Calculated properties

We ran HSE06 hybrid DFT on a substitutional Ga dopant paired with Cr at an interstitial site (Ga_Si–Cr_i) in diamond cubic Si (charge +1, spin 2, about Cs symmetry, nucleus: Cr with 1 Ga at 2.46 Å and 9 Si at 2.52 to 2.82 Å, part of the defect and with the most spin) and found that its spin density integrated over the atom's Voronoi cell is 3.701 electrons, its s-projected spin magnetization within the atom's PAW sphere is 0.037 electrons, its site-projected net spin of p character (PAW sphere) is 0.038 electrons and its Nd↑ − Nd↓ in the atom's PAW sphere is 3.464 electrons.
We ran HSE06 hybrid DFT on Pd at the Si position (Pd_Si) in 4H-SiC (4H polytype, charge 0, spin 1, on the hexagonal site of Si, about Cs symmetry, nucleus: Pd with 4 C at 2.03 to 2.10 Å, part of the defect and with the most spin) (remark: the ground state is unsure) and found that its spin density integrated over the atom's Voronoi cell is 0.594 electrons, its s-projected spin magnetization within the atom's PAW sphere is -0.003 electrons, its site-projected net spin of p character (PAW sphere) is 0.073 electrons, its Nd↑ − Nd↓ in the atom's PAW sphere is 0.406 electrons and its Nf↑ − Nf↓ in the atom's PAW sphere is 0.001 electrons.
We ran PBEsol on HSE06 geometries on In at the Hf position paired with N at the O position (In_Hf–N_O) in baddeleyite-type HfO2 (charge +3, spin 1/2, on the O site with 3 Hf at a mean 2.08 Å, about C1 symmetry, nucleus: Hf with 7 O at 2.03 to 2.31 Å, 3.1 Å from the atom with the most spin) and found that its spin density integrated over the atom's Voronoi cell is 0.012 electrons.
We ran DD-PBE0 on HSE06 geometries on Tc at the Si position (Tc_Si) in beta-Si3N4 (charge +1, spin 1, about Cs symmetry, nucleus: Si with 4 N at 1.71 to 1.75 Å, 3.13 Å from the atom with the most spin) and found that its spin density integrated over the atom's Voronoi cell is 0.008 electrons.
When Ag on Zn's site next to Na on Zn's site in wurtzite ZnO in P63mc (charge 0, spin 1, about Cs symmetry, nucleus: Zn with 4 O at 1.95 to 1.96 Å, 3.35 Å from the atom with the most spin, mean of 2 alike) is calculated with HSE06 hybrid DFT, the spin density integrated over the atom's Voronoi cell is 0.005 electrons, the s-projected spin magnetization within the atom's PAW sphere is -0.003 electrons, the site-projected net spin of p character (PAW sphere) is -0.002 electrons and the Nd↑ − Nd↓ in the atom's PAW sphere is 0.010 electrons.
We ran HSE06 hybrid DFT on Sn on Si's site next to Zr on Si's site in alpha-quartz SiO2 in P3221 (charge +1, spin 1/2, about C1 symmetry, nucleus: Si with 4 O at 1.59 to 1.63 Å, 3.71 Å from the atom with the most spin) and found that its spin density integrated over the atom's Voronoi cell is 0.000 electrons.
We ran r²SCAN on HSE06 geometries on Ga at the Sn position paired with In at the Sn position (Ga_Sn–In_Sn) in cassiterite (SnO2) (charge -1, spin 1/2, about Cs symmetry, nucleus: Sn with 6 O at 2.04 to 2.07 Å, 4.78 Å from the atom with the most spin) and found that its spin density integrated over the atom's Voronoi cell is -0.001 electrons.
We ran DD-PBE0 on HSE06 geometries on Ge on Y's site next to interstitial H in cubic Y2O3 in Ia-3 (charge -1, spin 1/2, on the Y site with 6 O at a mean 2.28 Å, about C1 symmetry, nucleus: Y with 6 O at 2.13 to 2.37 Å, 3.42 Å from the atom with the most spin) (remark: this charge is never the stable one) and found that its spin density integrated over the atom's Voronoi cell is 0.038 electrons.
When Re at the Si position (Re_Si) in zinc-blende Si0.5Ge0.5 in F-43m (an ordered alloy, charge +1, spin 1, about Td symmetry, nucleus: Re with 4 Ge at 2.46 Å, part of the defect and with the most spin) is calculated with r²SCAN on HSE06 geometries, the spin density integrated over the atom's Voronoi cell is 1.743 electrons.
When N at the P position paired with O at the P position (N_P–O_P) in cubic InP in F-43m (charge 0, spin 1/2, about Cs symmetry, nucleus: In with 4 P at 2.56 Å, 4.25 Å from the atom with the most spin, mean of 2 alike) is calculated with HSE06 hybrid DFT, the spin density integrated over the atom's Voronoi cell is 0.015 electrons, the s-projected spin magnetization within the atom's PAW sphere is 0.004 electrons, the site-projected net spin of p character (PAW sphere) is 0.007 electrons and the Nd↑ − Nd↓ in the atom's PAW sphere is 0.003 electrons.
When Al at the Si position paired with B at the Si position (Al_Si–B_Si) in sinoite (Si2N2O) (charge +1, spin 3/2, about C1 symmetry, nucleus: Si with 1 O at 1.60 Å and 3 N at 1.70 to 1.77 Å, 3.45 Å from the atom with the most spin) is calculated with r²SCAN on HSE06 geometries, the spin density integrated over the atom's Voronoi cell is -0.007 electrons.
We ran PBEsol on HSE06 geometries on F on O's site next to Y on Hf's site in HfZrO4 in Pc (polar orthorhombic phase, Hf and Zr in alternate (001) planes, charge -1, spin 1/2, on the O site with 1 Hf and 2 Zr at a mean 2.11 Å, about C1 symmetry, nucleus: Hf with 7 O at 2.05 to 2.25 Å, 3.23 Å from the atom with the most spin) (remark: this charge is never the stable one) and found that its spin density integrated over the atom's Voronoi cell is 0.094 electrons.